When a (100) slab of aluminium niobate (AlNbO4) (space group I4_1md) (film 9.7 angstroms in thickness) is calculated with r2SCAN+D3(BJ), the surface energy is 1.31 J/m².
When chalcopyrite CdSnAs2 (space group I-42d) is calculated with HSE06, the calculated widest gap near the Fermi level is 0.254 eV and the calculated gap between filled and empty levels is 0.254 eV. As measured, it has a band gap of 0.26 eV (chalcopyrite).